zinc-blende InP (F-43m), vacancy of In, net spin 1 μB at charge -2 and 0 μB at charge -3 by HISS (remark: such barriers missed their lab check, and real ones can be far lower) => classical electron-capture energy barrier from the crossing of the configuration-coordinate curves, initial charge -2 0.00 eV, nonradiative electron capture barrier in the Marcus approximation, charge state -2 before capture 0.00 eV, nonradiative hole capture barrier in the Marcus approximation, charge state -3 before capture 0.36 eV
RuSi (ruthenium monosilicide) (Pm-3m), substitutional Al impurity at the Si site (Al_Si) by r²SCAN (remark: not checked against measurements) => E_f − E_f,min for Al sites, Ru-rich limit bounded by zero native defect formation energy 0.00 eV, E_f − E_f,min for Al sites, Si-rich limit bounded by zero native defect formation energy 0.00 eV, defect formation energy relative to the lowest-energy Al site, with chemical potentials halfway between their extremes 0.00 eV
isolated system of one neutral cesium atom and one neutral osmium atom, state: lowest found, energy reference: free atoms by scalar-relativistic r2SCAN (remark: not checked against measurements; lacks spin-orbit coupling, which matters here) => two-body interaction energy at 2 Å separation 2.297 eV, two-body interaction energy at 2.2 Å separation 0.305 eV, two-body interaction energy at 2.4 Å separation -0.804 eV, two-body interaction energy at 2.6 Å separation -1.364 eV
gaseous MoHCl, name: chlorohydridomolybdenum by ωB97M-V//ωB97X-D3(BJ) => ground-state multiplicity 5
ferroelectric orthorhombic hafnium oxide, Cr interstitial defect (Cr_i) by r2SCAN with HSE06 band edges (remark: a lower state may be missing; a charge may not be stable) => zero-phonon transition energy for hole capture by the q = +2 defect 3.67 eV, Franck–Condon relaxation energy on hole trapping by the +2 charge state 1.12 eV, mean phonon energy E_ph for capture of a hole by the +2 charge state 58 meV, classical energy barrier for hole capture by multiphonon emission at charge +2 1.44 eV, emission FWHM at 300 K for hole capture in charge state +2 0.67 eV
SnO2 (P42/mnm) heavily doped with H to 1.1×10²¹ cm⁻³ (2.08% substitution of O), periodic dopants in charge state q = 0, undoped lattice parameters from r2SCAN, w/o SOC by HSE06 on r2SCAN geometries (remark: not checked against measurements) => free-electron count per dopant 1, computed bandgap of the undoped material 2.828 eV
H-passivated Si(111) (one H per top Si atom) in which 0.9 H/nm² have been swapped for Br, surface unit cell of 1.15 nm² by r2SCAN+rVV10 (remark: from a provisional projection) => bond-averaged Br-Si ICOHP for added Br atoms with Si coordination number 1 -5.96 eV, mean Br-Si bond order (ICOBI) for added Br bonded to 1 Si 0.88
the reaction SiFI* → SiI* + F* on Si-terminated IrSi(011) (axes b < a < c) by harmonic transition-state theory on rev-vdW-DF2 (remark: this method missed its lab check on barriers; an adsorbate has partly split) => log10 of the reverse rate constant in s⁻¹ at 300 °C, per site at unit coverages 8.4
TaN (tantalum nitride) (P-6m2), random vacancies on the Ta sublattice, mean over directions with stationary atoms, defect-to-lattice-site ratio 11.8:100, or 24% of the tantalum positions by PBEsol + Kubo-Greenwood (remark: not checked against measurements; unreliable and perhaps mostly an artifact, as the method gives even the perfect crystal a sizable resistivity; the host has few or slow carriers, so it may be off severalfold; a cell changed shape, which a film might not allow) => residual electrical resistivity 497 uOhm cm, residual resistivity per unit defect concentration 42 μΩ cm per % of sites
H_i in a-In-Ga-Zn-O (In:Ga:Zn = 3:2:1), 174-atom supercell, sample 2, E_F at the CBM, referenced to ½H2 by DD-PBE0 (remark: a learned potential made the glass; not checked against measurements; includes a lasting rearrangement of the glass) => formation energy of the charge -1 defect at its most stable site as an OH group with two electrons trapped alongside -0.79 eV
the aqueous equilibrium [MoO3(C2H3O2)]⁻ + H2O ⇌ [MoO3(C2H3O2)(OH)]²⁻ + H⁺, ligand, in any protonation state: acetate by ωB97M-V/SMD//B3LYP-D4 with no outer waters and a literature proton hydration energy (remark: this method missed its lab check; the method's mean absolute error on like measurements is 4.1 log units) => dissociation constant (pKa, 25 °C) 9.9, standard free energy of reaction (ΔG°_r, 25 °C) 56.5 kJ mol⁻¹
gas-phase dissociative ionization e⁻ + Ta(NEtMe)3 → Ta(NEtMe)2⁺ (rearranged) + NEtMe + 2 e⁻ by PBE0-D3(BJ)//ωB97X-D3(BJ) (remark: not checked against measurements; a ground state's spin is unsure) => thermodynamic threshold (T = 0 K) 8.86 eV
a-Ga2O3 with interstitial O, site where the 0 charge state forms a peroxide anion, each O coordinated to two Ga, at 2.07 and 2.08 Å for one O and 1.92 and 1.96 Å for the other by HSE (remark: a learned potential made the glass; not checked against measurements, and a related check on crystals missed; the RPA puts such levels lower in energy; one site in one model) => (0/-2) charge transition level below the CBM 1.48 eV
a-InGaZnO4, Ga atom (bonded to 4 O; 3.61 Å from the defect) at interstitial H (charge -1; as H on metal; nearest metals Zn at 1.6 Å, Zn at 1.7 Å, Zn at 3.0 Å, Ga at 3.1 Å and Zn at 3.2 Å) by LAK on r2SCAN geometries (remark: such values missed their lab check; a learned potential made the glass; usually not the lowest form at this charge) => ⁷¹Ga quadrupolar coupling constant C_Q -15.4 MHz
α-quartz SiO2(0001) at a coverage of 9.7 F nm⁻², etch step (*O)2SiF2 + HF(g) + HF(g) → (*O)SiF3 + *OH + HF(g) (HF breaking the Si-O back bond, with a second HF as the proton's relay), 1.44 nm² supercell by r2SCAN+rVV10 => outward surface dipole change per cell from before to after the step, with any gas-phase product removed -0.04 e Å
ceria (CeO2) (Fm-3m), substitutional Ba impurity at the Ce site (Ba_Ce) by r2SCAN with HSE06 band edges => highest stable defect charge state 2 e, lowest stable charge state -2 e